First-principles data

DD-PBE0 on HSE06 geometries gives the complex formed by a C dopant on a N site and a Li dopant on an Al site (CN–LiAl) in wurtzite aluminum nitride (charge -2, spin 1/2, about C3v symmetry, nucleus: N with 4 Al at 1.87 to 1.94 Å, 2.95 Å from the atom with the most spin, mean of 3 alike) an isotropic ¹⁴N hyperfine coupling a of 8.06 MHz, an axial ¹⁴N hyperfine coupling b (A∥ = a + 2b) of 1.84 MHz, a quadrupole coupling eQVzz/h of ¹⁴N of 0.15 MHz and a net spin on the atom (in its Voronoi cell) of 0.034 electrons.

HSE06 on r²SCAN geometries predicts that an In atom (bonded to 5 O; 2.54 Å from the defect) at interstitial H (charge +1; as a hydroxyl; nearest metals In at 2.5 Å, In at 2.7 Å, Ga at 2.7 Å, In at 2.7 Å and In at 2.9 Å) in amorphous indium gallium oxide with an atomic In:Ga ratio of 2:1 (remark: such values missed their lab check, which had only other elements; a learned potential made the glass) has a quadrupole coupling C_Q of ¹¹⁵In of 274 MHz.

optB86b-vdW on r²SCAN geometries predicts that Ta on W's site in WN (Pm-3m) (remark: not checked against measurements) has a solution energy (against bulk Ta and bulk W) of -0.98 eV.

r²SCAN with HSE06 band edges predicts that Pt on C's site in Si2CN4 (Aea2) (with chemical potentials relative to the elements of 0 eV for Pt and 0 eV for C) (remark: the host itself is unstable; the chemical potentials are unsure; not converged with the cell's size; not checked against measurements) has a formation energy with Fermi level at valence band top (charge +2) of 4.33 eV, a formation energy with Fermi level at valence band top (charge 0) of 4.68 eV, a formation energy with Fermi level at valence band top (charge -1) of 7.97 eV, a formation energy with Fermi level at valence band top (charge -2) of 11.97 eV and a formation energy with Fermi level in mid gap of 4.68 eV.

r²SCAN+rVV10 gives the etch step (*Si)(*SiH)2Si(CH3) + H2O(g) → (*Si)(*SiH)Si(CH3)(OH) + *SiH2 (H2O breaking the Si-Si chain bond) on Si(110), with one H on each top Si atom (1.25 nm² cell) (remark: its k-points omit Γ, so the gap may be too wide) a calculated gap of the thin slab with its surface states (before the step) of 2.07 eV, a calculated gap of the thin slab with its surface states (at the transition state) of 2.02 eV and a calculated gap of the thin slab with its surface states (with the products adsorbed) of 2.03 eV.

LDA gives P21/c-ZrO2 (epitaxially strained to the (101) plane of the polar phase at -2% biaxial strain, in its own lowest-energy orientation) (remark: not checked against measurements; the monoclinic phase is strongly distorted) an energy relative to the polar Pca21 film of 41.1 meV per formula unit.

HISS predicts that a Ni dopant on a Sn site (NiSn) in rutile stannic oxide (P4_2/mnm) (N↑ − N↓ equivalent to 1 μB at q = +1 and 0 μB at q = 0) (remark: such values missed their lab check) has a relaxation energy (charge +1, from the geometry of charge 0) of 1.16 eV, a Huang Rhys factor (charge +1, from the geometry of charge 0) of 35, an effective phonon energy (charge +1, along the +1/0 configuration coordinate) of 28 meV, a relaxation energy (charge 0, from the geometry of charge +1) of 1.20 eV, a Huang Rhys factor (charge 0, from the geometry of charge +1) of 33 and an effective phonon energy (charge 0, along the +1/0 configuration coordinate) of 32 meV.

harmonic transition-state theory on optB88-vdW//rev-vdW-DF2 gives the surface reaction Ir(CH2CHCH2)(CO)3(ads) → Ir(CO)3(ads) + CH2CHCH2(ads) on Ir(211) at an initial CH2CHCH2 coverage of 2.2 nm⁻² (1.82 nm² of surface per periodic cell) (remark: the same calculation in rev-vdW-DF2 missed its lab check on clean surfaces' barriers; it may split as it lands; only an estimate, as no saddle converged; may be too fast, as any rise to the separated fragments isn't counted) a log10 of the forward rate constant in s⁻¹ (200 °C) of 7.8, a log10 of the forward rate constant in s⁻¹ (300 °C) of 8.7 and a log10 of the forward rate constant in s⁻¹ (400 °C) of 9.3.